formula	symmetry	system	method	remark	result
intermetallic Nb4V2Mo3	P-3m1, #164	-	r²SCAN+rVV10	-	electronic density of states near the Fermi level (within about 0.2 eV) 1.031 states/eV per atom
intermetallic YCu4Al2	I4/mmm, #139	(001) in-plane biaxial strain of -3.6%	GAM	-	electronic density of states near the Fermi level (within about 0.2 eV) 0.364 states/eV per atom; strain energy 37.20 meV/atom; mean in-plane stress (negative in compression) -11.25 GPa
lanthanum platinum gallium nitride (LaPtGaN)	P4/nmm, #129	+1.2% axial strain in the [100] direction	optB88-vdW	-	electronic density of states near the Fermi level (within about 0.2 eV) 0.328 states/eV per atom
HfNb2P	Cmcm	at 20 GPa	BEEF-vdW	-	electronic density of states near the Fermi level (within about 0.2 eV) 0.475 states/eV per atom
Sn6NO	R-3, #148	-	r2SCAN meta-GGA	-	electronic density of states near the Fermi level (within about 0.2 eV) 0.518 states/eV per atom
barium lanthanum iridium oxide (Ba2LaIrO6)	C2/m, #12	(001) in-plane biaxial strain of +0.5%	r2SCAN meta-GGA	-	electronic density of states near the Fermi level (within about 0.2 eV) 0.358 states/eV per atom; spin polarization ratio near the Fermi energy -100 %; max. atomic spin moment m_s 1.201 μ_B; strain energy 0.277 meV/atom; mean in-plane stress (negative in compression) 0.708 GPa
yttrium zirconium carbide (Y2ZrC3)	P-3m1, #164	-	r2SCAN meta-GGA	-	electronic density of states near the Fermi level (within about 0.2 eV) 0.596 states/eV per atom
SrCd2Hg6	Immm	-	DFT (PBEsol)	-	electronic density of states near the Fermi level (within about 0.2 eV) 0.338 states/eV per atom
intermetallic Sc2Ir3Pb2	R3m, #160	-	HSE06 hybrid DFT	-	electronic density of states near the Fermi level (within about 0.2 eV) 0.256 states/eV per atom
SrMnPb	P4/nmm	on the lattice of SrMnGe	DFT (PBEsol)	-	electronic density of states near the Fermi level (within about 0.2 eV) 0.908 states/eV per atom; spin polarization ratio near the Fermi energy -48.54 %; max. atomic spin moment m_s 2.733 μ_B; local orbital moment on the most magnetic species 0.032 μ_B
intermetallic MnRh4CuGa2	P4/mmm, #123	-	SCAN	-	electronic density of states near the Fermi level (within about 0.2 eV) 0.742 states/eV per atom; spin polarization ratio near the Fermi energy 36.20 %; max. atomic spin moment m_s 3.753 μ_B
intermetallic CrCu3	Pm-3m, #221	-	r²SCAN+SOC	not the ground state	electronic density of states near the Fermi level (within about 0.2 eV) 0.401 states/eV per atom; max. atomic spin moment m_s 3.743 μ_B; maximum magnitude of the site-projected orbital moment 0.014 μ_B
TaMo2Pt2Al4	C222	at 4 GPa	HSE12s+SOC	-	electronic density of states near the Fermi level (within about 0.2 eV) 0.578 states/eV per atom
YRuPO	P4/nmm, #129	(001) in-plane biaxial strain of +0.5%	HSE06 hybrid DFT	-	electronic density of states near the Fermi level (within about 0.2 eV) 0.230 states/eV per atom
TiPt3	Pmmn	-	WC	-	electronic density of states near the Fermi level (within about 0.2 eV) 0.448 states/eV per atom
intermetallic Ru2CoAl3	P4/mmm, #123	-	DFT-LDA	-	electronic density of states near the Fermi level (within about 0.2 eV) 0.682 states/eV per atom